Task: estimate the transition-state theory on optB88-vdW//r2SCAN+rVV10 result for the reaction Ru(EtCp)2 → C14H17Ru* + H* (by C-H scission, on the surface's metal atoms; Ru(EtCp)2 = bis(ethylcyclopentadienyl)ruthenium) at a full inhibitor layer of octylphosphonic acid (bound by OctPO3H2 → PC8H18O3* + ½ H2; 5.0 per nm²), less one molecule per cell, on clean TiN(100) (1.78 nm² cell, gas at 10 Pa) (remark: not checked against measurements; a lower path may exist; from a constrained structure, not a true saddle; with estimated vibrations).
Answer: base-10 logarithm of the reactive sticking coefficient, 250 °C -31.0

Q: What does rev-vdW-DF2//r2SCAN+rVV10 give for the reaction O-H* + MoCl5 → O-MoCl4* + HCl at a full inhibitor layer of octylphosphonic acid (bound by OctPO3H2 + OH* → PC8H18O3* + H2O; 4.1 per nm²), less one molecule per cell, on amorphous SiO₂ with 4.1 OH/nm² (1.45 nm² cell) (remark: not checked against measurements; an unconfirmed saddle; one patch of a glass that a learned potential made; the reference layer relaxed to a lower form; the slab has a lower form)?
A: The ETS − E(separated reactants) is 0.61 eV, the transition-state energy relative to the adsorbed state is 1.36 eV and the ETS(inhibited) − ETS(uninhibited), each at its best site is 0.92 eV.

Task: estimate the transition-state theory on optB88-vdW//r2SCAN+rVV10 result for the reaction Cl* + MoF6 → F* + MoF5Cl on chlorinated (1̄11) surface of monoclinic HfO₂ with terminal and bridging Cl coverages of 2.3 and 6.9 nm⁻², respectively (1.31 nm² cell, gas at 10 Pa) (remark: r2SCAN+rVV10 missed its lab check on sticking probabilities; includes the strain of a crowded layer; the saddle covers only part of the step).
Answer: activation energy of the reaction from the adsorbed state, from the local Arrhenius slope at 250 °C 0.92 eV, log10 k_fwd (k_fwd in s⁻¹, adsorbed reactant) at 250 °C 1.5, base-10 logarithm of the reverse rate coefficient in s⁻¹ at 250 °C 0.6 and base-10 logarithm of the reactive sticking coefficient, 250 °C -11.2

Task: estimate the HSE06-D3(BJ)//r2SCAN+rVV10 result for the reaction [C8H18O3P]H* + MoCl5 → [C8H18O3P]MoCl4* + HCl at a full inhibitor layer of octylphosphonic acid (bound by OctPO3H2 → OctPO3H2*; 4.5 per nm²) on amorphous Al2O3 with 7.2 OH per nm² (1.11 nm² cell) (remark: not checked against measurements; a chelated product may be lower; one patch of a glass that a learned potential made; the reference layer relaxed to a lower form; the slab has a lower form).
Answer: reaction energy from the separated reactants to the separated products 1.79 eV

Q: What does transition-state theory on r2SCAN+rVV10 give for the reaction O-[C4H12NSi]* + MoCl5 → O-MoCl4* + [C4H12NSi]Cl at a full inhibitor layer of bis(dimethylamino)dimethylsilane (bound by SiMe2(NMe2)2 + H* → SiC4H12N* + C2H7N; 2.0 per nm²) on β-Si3N4(0001) with 6.0 OH and 6.0 NH per nm² (1.50 nm² cell, gas at 10 Pa) (remark: not checked against measurements; an unconfirmed saddle; the separated products may be too high; the slab has a lower form; with estimated vibrations)?
A: The log₁₀ of the net reaction rate per surface site (s⁻¹) at 250 °C, side reactions ignored is -29.3, the log₁₀ of the net reaction rate per surface site (s⁻¹) at 400 °C, side reactions ignored is -22.9 and the log₁₀ of the net reaction rate per surface site (s⁻¹) at 550 °C, side reactions ignored is -18.8.

Q: What does transition-state theory on rev-vdW-DF2//r2SCAN+rVV10 (no better than guessing on published processes) give for the initial uptake of tricarbonyl(2,3-dimethylbutadiene)ruthenium with no inhibitor on bare NiAl(110) versus methylated amorphous SiO2 (a model of SiOCH), with 2.8 Si-CH3 and 1.4 OH per nm² (precursor at 10 Pa) (remark: this method missed its lab check on sticking probabilities; first steps on ideal surfaces, not a film's selectivity; one patch of a glass that a learned potential made; the limits are for a further step that takes 1 s or no time; the slab may have a lower form; this approach missed its lab check on selectivity; uptake on NiAl(110) may be too high; uptake on SiOCH may be too low)?
A: The lower bound of log10 of the NiAl(110)-to-SiOCH uptake-rate ratio at 250 °C is 11.1, the lower bound of log10 of the NiAl(110)-to-SiOCH uptake-rate ratio at 350 °C is 7.1, the upper bound on log10(r_NiAl(110)/r_SiOCH) at 250 °C is 15.0 and the upper bound on log10(r_NiAl(110)/r_SiOCH) at 350 °C is 14.0.

Task: estimate the transition-state theory on optB88-vdW//r2SCAN+rVV10 result for the reaction Ru(EtCp)2 → C14H17Ru* + H* (by C-H scission, with the H going to the surface's N; Ru(EtCp)2 = bis(ethylcyclopentadienyl)ruthenium) on bare cubic TaN(100), distorted (1.54 nm² cell, gas at 10 Pa) (remark: r2SCAN+rVV10 missed its lab check on sticking probabilities; a structure isn't fully relaxed; its electronic state is in doubt; the ideal slab's distortion is peculiar to this cell; with estimated vibrations).
Answer: log10 k_fwd (k_fwd in s⁻¹, adsorbed reactant) at 250 °C -0.2

Q: What does optB88-vdW//r2SCAN+rVV10 give for the reaction AlH3(NMe3) → AlH2(NMe3)* + H* (AlH3(NMe3) = trihydrido(trimethylamine)aluminium) at a full inhibitor layer of (dimethylamino)trimethylsilane (bound by SiMe3(NMe2) → SiC5H14N* + ½ H2; 1.9 per nm²), less one molecule per cell, on bare (0001) face of ruthenium (1.57 nm² cell) (remark: not checked against measurements)?
A: The final-state energy with products adsorbed, relative to reactants at infinite separation is -3.46 eV.

Q: What does transition-state theory on r2SCAN+rVV10 give for the reaction [C4H9O3P]H* + HfI4 → [C4H9O3P]HfI3* + HI at a full inhibitor layer of butylphosphonic acid (bound by BuPO3H2 → PC4H10O3* + ½ H2; 5.4 per nm²) on bare (111) face of copper (1.48 nm² cell, gas at 10 Pa) (remark: not checked against measurements; from a constrained structure, not a true saddle; the final products' energy is unknown; with estimated vibrations)?
A: The log₁₀ of the net reaction rate per surface site (s⁻¹) at 150 °C, side reactions ignored is -42.6, the log₁₀ of the net reaction rate per surface site (s⁻¹) at 250 °C, side reactions ignored is -34.7 and the log₁₀ of the net reaction rate per surface site (s⁻¹) at 350 °C, side reactions ignored is -29.4.

Task: estimate the transition-state theory on optB88-vdW//r2SCAN+rVV10 result for the reaction C2H3O2* → C2H3O* + O* at a full inhibitor layer of acetic acid (bound by AcOH + OH* → C2H3O2* + H2O; 3.8 per nm²) on non-crystalline RuO₂ skin on Ru(0001) carrying 3.8 OH groups per nm² (native oxide of ruthenium, modelled) (1.57 nm² cell) (remark: r2SCAN+rVV10 missed its lab check on layers' densities and losses; a lower path may exist; its electronic state is in doubt; one patch of a glass that a learned potential made; with estimated vibrations).
Answer: log10[k₊ (s⁻¹)] for the forward reaction at 250 °C -5.2

Q: What does transition-state theory on optB88-vdW//r2SCAN+rVV10 give for the reaction O-H* + MoCl5 → O-MoCl4* + HCl on hydroxylated (0001) surface of wurtzite ZnO with 5.6 bridging OH groups per nm² (1.08 nm² cell, gas at 10 Pa) (remark: r2SCAN+rVV10 missed its lab check on sticking probabilities; a higher saddle may lie on the way; includes a rearrangement of the surface; the polar slab has an unscreened field; the saddle may be that of another motion; with estimated vibrations)?
A: The log10 k_fwd (k_fwd in s⁻¹, adsorbed reactant) at 250 °C is -1.4.

Task: estimate the transition-state theory on rev-vdW-DF2//r2SCAN+rVV10 result for the reaction Si-H* + MoCl5 → Si-Cl* + MoHCl4 at a full inhibitor layer of (dimethylamino)trimethylsilane (bound by SiMe3(NMe2) + H* → SiC3H9* + C2H7N; 3.4 per nm²), less one molecule per cell, on Si(100)-(2×1), with one OH and one H on each dimer, and every OH on the same side of the row (1.18 nm² cell, gas at 10 Pa) (remark: not checked against measurements; an electron may have moved between the precursor and the surface; an unconfirmed saddle; with estimated vibrations).
Answer: log₁₀ of the net reaction rate per surface site (s⁻¹) at 250 °C, side reactions ignored -5.1, log₁₀ of the net reaction rate per surface site (s⁻¹) at 400 °C, side reactions ignored -4.1 and log₁₀ of the net reaction rate per surface site (s⁻¹) at 550 °C, side reactions ignored -3.3

Q: What does optB88-vdW//r2SCAN+rVV10 give for the reaction Mo(NMe2)3* + H2 → MoH(NMe2)2* + HNMe2 on AlN(0001), with NH2 on three in four of the top Al atoms and NH3 on the rest, carrying the product of N-H* + Mo(NMe2)4 → N-Mo(NMe2)3* + HNMe2 (1.00 nm² cell) (remark: not checked against measurements; its electronic state is in doubt; the gaseous product is hardly bound there; the polar slab has an unscreened field; the precursor's own reaction is doubtful; the reference surface relaxed to a lower form)?
A: The final-state energy with products adsorbed, relative to reactants at infinite separation is 0.66 eV.

Q: What does r2SCAN+rVV10 give for the reaction [C4H9S]* + InCp → C5H5* + [C4H9S]In (InCp = (cyclopentadienyl)indium) at a full inhibitor layer of butanethiol (bound by BuSH → C4H9S* + ½ H2; 5.9 per nm²), less one molecule per cell, on bare (110) face of molybdenum (1.54 nm² cell) (remark: not checked against measurements; from a constrained structure, not a true saddle)?
A: The ETS − E(separated reactants) is 0.10 eV and the transition-state energy relative to the adsorbed state is 0.42 eV.

Q: What does transition-state theory on r2SCAN+rVV10 give for the reaction MoOCl3* + H2 → MoHOCl2* + HCl on amorphous MoO3 with 4.1 OH per nm² (a model of molybdenum's native oxide), carrying the product of MoOCl4 → MoOCl3* + Cl* (1.46 nm² cell, gas at 10 Pa) (remark: not checked against measurements; a higher saddle may lie on the way; a lower path may exist; one patch of a glass that a learned potential made; the precursor's own reaction is doubtful)?
A: The activation energy of the reaction from the adsorbed state, from the local Arrhenius slope at 250 °C is 1.31 eV, the log10 of the prefactor of the reaction from the adsorbed state in s⁻¹ at 250 °C is 8.7, the log10 k_fwd (k_fwd in s⁻¹, adsorbed reactant) at 250 °C is -3.9, the base-10 logarithm of the reverse rate coefficient in s⁻¹ at 250 °C is 9.4 and the base-10 logarithm of the reactive sticking coefficient, 250 °C is -15.8.

Task: estimate the transition-state theory on rev-vdW-DF2//r2SCAN+rVV10 result for the reaction [C4H9S]* + Mo(PhEt)2 → [C4H9S]Mo(PhEt)* + PhEt (Mo(PhEt)2 = bis(ethylbenzene)molybdenum) at a full inhibitor layer of butanethiol (bound by BuSH → C4H9S* + ½ H2; 6.1 per nm²), less one molecule per cell, on bare (110) face of tungsten (1.48 nm² cell, gas at 10 Pa) (remark: not checked against measurements; from a constrained structure, not a true saddle; the reference layer relaxed to a lower form; with estimated vibrations).
Answer: log10 k_fwd (k_fwd in s⁻¹, adsorbed reactant) at 250 °C -39.5